Calculated properties

- m-ZrO$_{2}$ (100) slab in vacuum (P21/c, 6 cation layers), HCl adsorbed on both faces, 2 per 28 Å² on each: r²SCAN+rVV10 (remark: not checked against measurements) surface energy γ (mean of both faces, relative to the crystal and free HCl at 0 K) -0.24 J m-2, excess energy over the bulk monoclinic (P21/c) polymorph and free HCl molecules at 0 K -68.4 meV per cation, adsorption energy per HCl relative to the bare film (negative if favorable) -1.891 eV
- m-Hf$_{0.5}$Zr$_{0.5}$O$_{2}$ (110) slab in vacuum (P21/c, 6 cation layers), interleaved Hf and Zr atomic planes, adsorbate-free: LDA on r²SCAN+rVV10 geometries (remark: not checked against measurements) surface energy γ (mean of both faces) 1.63 J m-2, energy with respect to the bulk monoclinic (P21/c) phase 648.2 meV per cation, parent-crystal ΔE vs. bulk monoclinic (P21/c) 0.3 meV per cation, magnitude of the vacuum-level step across the film 0.00 eV